Computed values

| compound | symmetry | system | theory | result | experimental value |
|---|---|---|---|---|---|
| tantalum phosphide | P-6m2 | phosphorus-site tellurium, 25% Te doping, -1.2% biaxial strain in the (0001) plane | DFT (LDA) | density of states within about 0.4 eV of the Fermi level 0.340 states/eV per atom | - |
| ZrTiSi2 | Pmn21 | - | DFT (PBEsol) | density of states within about 0.2 eV of the Fermi level 0.308 states/eV per atom | - |
| ordered In0.2Al0.8P0.6As0.4 | R3m | - | DFT (PBE) | volume 23.0 Å³/atom | - |
| MoGeSi | I4mm | (110) surface, 4.6 Å film | SevenNet-l3i5 (machine-learned potential) | surface energy 1.18 J/m2 | - |
| ordered W0.875Mo0.125 | P-4m2 | - | DFT (PBEsol) | density of states within about 0.4 eV of the Fermi level 0.468 states/eV per atom | - |
| Pt2Al3 | P-3m1 | neutral platinum vacancy defect, cell size N_atoms = 30 | DFT (PBE) | density of states within about 0.4 eV of the Fermi level 0.232 states/eV per atom | - |
| SiH | P-3m1 | freestanding sheet, 1 monolayer | HSE06@PBE | computed smallest direct gap 3.203 eV | - |
| HfTe2 | P-3m1 | sheet, 4 layers | DFT (LDA) | work function 5.02 eV | - |
| (11-20)-oriented AuPdSn2 surface | P-3m1 | film 8.4 angstroms in thickness | DFT (LDA) | density of states within about 0.2 eV of the Fermi level 0.534 states/eV per atom | - |
| titanium monosilicide | Cmmm | - | DFT (PBEsol) | formation energy -0.62 eV/atom | TiSi (Pnma): formation enthalpy -39.2 kcal/mol (298 K) |
| MgBrI | P3m1 | freestanding sheet, 1 monolayer | DFT (LDA) | computed smallest direct gap 3.403 eV | - |
| (101)-oriented ditantalum silicide surface | I4/mcm | film 9.8 angstroms in thickness | DFT (PBE) | mean distance to the nearest neighbour 2.585 Å; distance between the film's outermost nuclei 8.256 Å; shortest distance between two atoms 2.531 Å | - |